Simulation summary

Crystal  Space group  System  Method  Remark  Result
orthorhombic germanium  Cmcm, no. 63  -  DFT-LDA  -  frequency of the lowest Γ-point optical mode (negative values denote imaginary frequencies) 31.60 cm-1
monoclinic GeCN₂O  P2₁, no. 4  [100], [010] shear strain component = +0.75%  HSE06@PBE  -  computed direct gap Eg,dir 5.759 eV
rhombohedral Al₃V₂As₃  R32, no. 155  -  PET-OMat-S (machine-learned potential)  -  formation energy per atom -0.04 eV atom⁻¹
CdI2-type hafnium(IV) selenide  -  -  PBE+D3(BJ)  -  cell volume per atom 24.3 Å³/atom
cubic potassium tetrahydridoborate  F4̄3m, no. 216  under uniaxial strain of +1% in the [110] direction  r2SCAN meta-GGA  doubtful  me* 0.65 m_0
orthorhombic WMoN₂  Pmm2, no. 25  under uniaxial strain of -0.75% in the [010] direction  r2SCAN+rVV10  -  N(E) within ~0.2 eV of EF 0.509 states/eV per atom; average electron speed at the Fermi level 5.476 10⁵ m/s; strain energy per atom 1.081 meV per atom; stress along the uniaxial loading direction (positive for tension) -4.561 GPa
InGaSb2  P3m1  -  DFT-LDA  -  formation energy per atom -0.10 eV atom⁻¹
wurtzite lithium chloride  -  +1.6% [0001] uniaxial strain, lateral dimensions fixed  DFT (PBE)  -  strain energy per atom 0.445 meV per atom; stress along the uniaxial loading direction (positive for tension) 0.600 GPa
MgVB3O7  Cmme  -  PBE+U  -  largest on-site spin moment 1.910 μB
tetragonal Cd₅SeTe₄  I4/mmm, no. 139  under uniaxial strain of -2% in the [110] direction  DFT (PBEsol)  -  cell volume per atom 25.9 Å³/atom
BiSc5Se2Te7  -  sheet  HSE06 hybrid DFT  doubtful  EA 4.56 eV
orthorhombic TiWC₂  Pmm2, no. 25  -  LAK  -  computed band gap Eg 0.00 eV